Formula, System, Method, Remark, Preferred charge state in the p-type limit (Fermi level at the GaAs VBM) [e], Stable defect charge state at EF = EC of GaAs [e]
an As vacancy near the interface of HfO2 on GaAs(110), "0.9 Å into the GaAs from interface 1, the upper (110) face of GaAs against HfO2, at a site bonded to 3 Ga + 1 Hf", DFT-r2SCAN, one site in one model; shallow levels aren't counted; includes a wider rearrangement of the stack; the defect moves or rebonds away from this site, 1, -3
Ga on As's site near the interface of Al2O3 on As-terminated GaAs(001), "9.4 Å into the GaAs from interface 2, the lower As-terminated (001) face of GaAs against Al2O3, at a site bonded to 4 Ga", HISS, one site in one model; shallow levels aren't counted, 1, -2